Q: What does transition-state theory on ωB97M-V//r2SCAN+rVV10 give for the reaction C-H* + RuO4 → C-(RuO4·H)* at a full inhibitor layer of HCOOH (bound by HCOOH + OH* → CHO2* + H2O; 1.4 per nm²), less one molecule per cell, on methylated a-SiO$_{2}$ (SiOCH model) with 2.8 Si-CH$_{3}$ and 1.4 OH per nm² (1.45 nm² surface unit cell, gas-phase pressure of 10 Pa) (remark: not checked against measurements; its electronic state is in doubt; one patch of a glass that a learned potential made; the product can fall back, so it assumes a further step that takes 1 s; the slab may have a lower form; with estimated vibrations)?
A: The common logarithm of the net per-site reaction rate in s⁻¹ at 150 °C, competition from other reactions ignored is -9.0, the common logarithm of the net per-site reaction rate in s⁻¹ at 250 °C, competition from other reactions ignored is -7.3 and the common logarithm of the net per-site reaction rate in s⁻¹ at 350 °C, competition from other reactions ignored is -6.1.

Task: estimate the ωB97M-V//r2SCAN+rVV10 result for the reaction nPrCOOH → C4H7O2* + H* (by O-H scission; nPrCOOH = butanoic acid) on non-crystalline HfO$_{2}$ with 6.7 surface OH groups per square nanometer (lateral cell area: 1.19 nm²) (remark: not checked against measurements; one patch of a glass that a learned potential made; other bonds change too).
Answer: adsorbed-product state energy with respect to the isolated reactants -1.68 eV

Task: estimate the LAK on r2SCAN geometries result for a Ga atom (bonded to 5 O; 3.51 Å from the defect) at an O vacancy holding one H (charge +1; as H on metal; the missing O was bonded to 1 In and 3 Ga; nearest metals Ga at 2.0 Å, In at 2.3 Å, Ga at 2.4 Å, Ga at 2.9 Å and In at 3.6 Å) in a-In-Ga-O (cation ratio In:Ga = 1:5) (remark: such values missed their lab check; a learned potential made the glass).
Answer: NQCC C_Q for Ga-71 14.0 MHz

Task: estimate the rev-vdW-DF2//r2SCAN+rVV10 result for TiCl$_{4}$ on the bare GaN(10-10) surface (non-dissociative adsorption, θ = 1.01 nm⁻²) (remark: not checked against measurements; partly dissociated, with a bond stretched by over 18%).
Answer: binding energy to the surface (negative if bound) -3.02 eV

Q: What does dielectric-dependent range-separated hybrid r2SCAN give for a vacancy of S beside a vacancy of S in the same plane in free-standing monolayer GeS (puckered) (remark: the same atoms are lower as another defect; such values missed their lab check)?
A: The (+/0) donor level above the valence band is 1.31 eV, the (+/0) donor level below the conduction band is 2.15 eV, the vacuum-aligned ε(+1/0) is -4.83 eV, the (0/−) acceptor level above the valence band is 2.28 eV, the (0/−) acceptor level below the conduction band is 1.18 eV and the vacuum-aligned ε(0/-1) is -3.86 eV.

Task: estimate the DFT-PBEsol result for wurtzite Al0.75Sc0.25N with Y on 8.33% of the cation sites ((0001) film at +2% biaxial strain, one quasi-random Al32Sc12Y4N48 cell, lowest unconstrained path found for polarization reversal in 48 formula units) (remark: not checked against measurements).
Answer: activation barrier for ferroelectric switching 48.4 meV per formula unit

Q: What does rev-vdW-DF2 give for SiH4 adsorbed on Cu(100), with half a layer of Cl in fourfold hollows (c(2×2)) (coverage 0.99 per nm², intact) (remark: not checked against measurements)?
A: The binding energy to the surface (negative if bound) is -0.16 eV.

Task: estimate the DFT-r2SCAN result for wurtzite AlN with Sc on 16.7% of the cation sites ((0001) film at -3% biaxial strain, one quasi-random Al40Sc8N48 cell, uniform polarization reversal through the layered hexagonal structure) (remark: not checked against measurements).
Answer: activation barrier for ferroelectric switching 589.0 meV per formula unit and energy difference between the reversed and initial states at fixed dopant positions 1.6 meV per formula unit